compound; space group; functional; remark; result
YAl2Ga2; I4/mmm; MACE-MPA-0 (machine-learned potential); doubtful: the cell is unstable against strain in DFT; "C11 71.55 GPa; C12 57.59 GPa; C13 50.77 GPa; C33 94.70 GPa; C44 -93.70 GPa"
PtN2O2; R-3m; rVV10; doubtful: it relaxed to a cell whose proportions differ from the given one's by over 8%; "C11 190.5 GPa; C12 52.35 GPa; C13 13.63 GPa; C33 29.31 GPa; C44 -0.69 GPa"
NbSi5C4Ge2; P3m1; SevenNet-0 (machine-learned potential); -; "C11 158.3 GPa; C12 77.81 GPa; C13 125.8 GPa; C33 219.1 GPa; C44 -59.64 GPa"
HfIr2In; Fm-3m; PET-OMAD-S (machine-learned potential); doubtful: the cell is unstable against strain in DFT; "C11 106.2 GPa; C12 259.1 GPa; C44 111.5 GPa"
TlNaCdSnS4; I-4; PET-OMAD-S (machine-learned potential); -; "C11 63.67 GPa; C12 33.10 GPa; C13 21.29 GPa; C33 21.56 GPa; C44 9.72 GPa"
Au5Si; P-62m; PET-OMat-S (machine-learned potential); -; "C11 145.1 GPa; C12 145.2 GPa; C13 116.2 GPa; C33 138.3 GPa; C44 -17.66 GPa"
LaAuZn3; I4mm; PET-OMAD-S (machine-learned potential); -; "C11 77.68 GPa; C12 78.22 GPa; C13 75.33 GPa; C33 104.6 GPa; C44 31.34 GPa"
PbInFeF6; P3m1; PBE0; doubtful: the cell is unstable against strain in DFT; "C11 46.37 GPa; C12 20.46 GPa; C13 2.56 GPa; C33 24.40 GPa; C44 -41.04 GPa"
Co2RhAl; P4/mmm; hybrid DFT (HSE06); doubtful: the cell is unstable against strain in DFT; "C11 11.89 GPa; C12 202.5 GPa; C13 187.5 GPa; C33 25.53 GPa; C44 -28.70 GPa"
B7P2N3Sb2; R3m; DFT (PBEsol); doubtful: the cell is unstable against strain in DFT; "C11 34.66 GPa; C12 244.2 GPa; C13 137.3 GPa; C33 379.4 GPa; C44 16.59 GPa"
PtNiCuAl3; P3m1; EAM (force field); -; "C11 140.2 GPa; C12 83.41 GPa; C13 59.92 GPa; C33 181.7 GPa; C44 10.47 GPa"
MnFeIn2; Fm-3m; DFT (PBEsol); doubtful: the cell is unstable against strain in DFT; "C11 84.39 GPa; C12 111.1 GPa; C44 63.99 GPa"
H2Hg2O3; P-3m1; HSE06+D3(BJ); -; "C11 94.41 GPa; C12 68.92 GPa; C13 32.92 GPa; C33 76.32 GPa; C44 0.20 GPa"
Ta2WTi2C5; P3m1; DFT (PBEsol); doubtful: the cell is unstable against strain in DFT; "C11 504.3 GPa; C12 169.9 GPa; C13 140.6 GPa; C33 719.5 GPa; C44 -195.9 GPa"
Y2Pt2Te; P-6m2; PET-OMat-S (machine-learned potential); doubtful: the cell is unstable against strain in DFT; "C11 102.0 GPa; C12 110.9 GPa; C13 50.27 GPa; C33 96.41 GPa; C44 21.14 GPa"
Na5F4Br; I4/m; DFT (PBEsol); -; "C11 70.44 GPa; C12 28.52 GPa; C13 15.16 GPa; C33 62.76 GPa; C44 0.08 GPa; ω_max(Γ) of the simulation cell 345.1 cm⁻¹"